DFT results

- β-Si3N4 (P6_3/m, No. 176), vacancy–H defect pair (V_N–H_i), -3 charge state, spin-1/2, at the N site with 3 Si neighbors at an average distance of 1.74 Å, near-Cs symmetry: PBEsol on HSE06 geometries integrated spin density summed over all H sites 0.02 electrons, integrated spin density summed over all N sites 0.31 electrons, integrated spin density summed over all Si sites 0.67 electrons
- antipolar Pbca phase of Hf0.5Zr0.5O2 with 6.25% Ce substitution on the cation sublattice, -1% biaxial strain relative to the polar phase's (001) plane, lowest-energy orientation for this phase, one Hf15Zr15Ce2O64 SQS cell: DFT-PBEsol (remark: not checked against measurements) shortest cell edge in the pseudocubic setting 5.011 Å, intermediate axis length of the pseudocubic unit cell 5.110 Å, max(a_pc, b_pc, c_pc) 5.208 Å
- amorphous Al2O3 with 7.2 OH per nm², reaction SiMe2Cl2 → SiMe2Cl* + Cl* (SiMe2Cl2 = dichlorodimethylsilane), 1.11 nm² cell: optB88-vdW//r2SCAN+rVV10 (remark: not checked against measurements; a product has no bond to the surface, and might desorb; one patch of a glass that a learned potential made; the slab has a lower form) reaction energy to the adsorbed products relative to the separated reactants (annealed surface) -1.42 eV
- Σ19 (116)[1-10] symmetric tilt grain boundary in bcc V: DFT-r2SCAN (remark: this method missed its lab check) excess energy of the grain boundary per unit area 1.106 J m-2, excess volume per unit interface area 0.08 Å